r2SCAN meta-GGA gives ZrRu3B2 (P6/mmm) an elastic modulus c11 of 411 GPa, an elastic modulus c12 of 216 GPa, an elastic modulus c13 of 175 GPa, an elastic modulus c33 of 447 GPa and an elastic modulus c44 of 138 GPa. r2SCAN meta-GGA gives cubic NbCrMnGa (F-43m, #216) an elastic modulus c11 of 277 GPa, an elastic modulus c12 of 125 GPa and an elastic modulus c44 of 121 GPa. r2SCAN+rVV10 predicts that C16H11N3 (P-1) has an elastic modulus c45 of 1.4 GPa, an elastic modulus c46 of -0.1 GPa and an elastic modulus c56 of 1.3 GPa. r2SCAN meta-GGA predicts that π-erbium orthoborate has an elastic modulus c44 of 135 GPa, an elastic modulus c55 of 138 GPa, an elastic modulus c66 of 102 GPa, an elastic modulus c15 of 0.0 GPa, an elastic modulus c25 of -4.1 GPa and an elastic modulus c35 of 8.6 GPa. r2SCAN meta-GGA gives Mg2NiZn2 (C2/c) an elastic modulus c46 of 7.2 GPa. r2SCAN meta-GGA predicts that CaMgS2 (P4/mmm) has an elastic modulus c11 of 130 GPa, an elastic modulus c12 of 42.8 GPa, an elastic modulus c13 of 31.5 GPa, an elastic modulus c33 of 143 GPa, an elastic modulus c44 of 42.6 GPa and an elastic modulus c66 of 55.5 GPa. r2SCAN meta-GGA predicts that YTa3O9 (P1) has an elastic modulus c11 of 229 GPa, an elastic modulus c12 of 133 GPa, an elastic modulus c13 of 93.8 GPa, an elastic modulus c22 of 284 GPa, an elastic modulus c23 of 85.2 GPa and an elastic modulus c33 of 376 GPa. r2SCAN meta-GGA gives tetragonal SrCeV2O8 (I-4m2, #119) an elastic modulus c11 of 197 GPa, an elastic modulus c12 of 42.1 GPa, an elastic modulus c13 of 67.8 GPa, an elastic modulus c33 of 300 GPa, an elastic modulus c44 of 35.7 GPa and an elastic modulus c66 of 8.6 GPa. r2SCAN meta-GGA gives CuAlAsO (P4/nmm) (remark: elastically unstable) an elastic modulus c11 of 148 GPa, an elastic modulus c12 of 151 GPa, an elastic modulus c13 of 52.2 GPa, an elastic modulus c33 of 175 GPa, an elastic modulus c44 of -118 GPa and an elastic modulus c66 of 85.6 GPa. r2SCAN+U predicts that triclinic Mn2FeV3(PO4)6 (P1, #1) has an elastic modulus c24 of -4.1 GPa, an elastic modulus c25 of 0.9 GPa, an elastic modulus c26 of -15.0 GPa, an elastic modulus c34 of -5.7 GPa, an elastic modulus c35 of -12.5 GPa and an elastic modulus c36 of -2.5 GPa. r2SCAN meta-GGA gives monoclinic La3Cu4Au2 (C2/m, #12) an elastic modulus c46 of 2.8 GPa. r2SCAN meta-GGA predicts that monoclinic CoSnS (P21/c, #14) has an elastic modulus c11 of 234 GPa, an elastic modulus c12 of 65.0 GPa, an elastic modulus c13 of 54.8 GPa, an elastic modulus c22 of 259 GPa, an elastic modulus c23 of 54.8 GPa and an elastic modulus c33 of 235 GPa.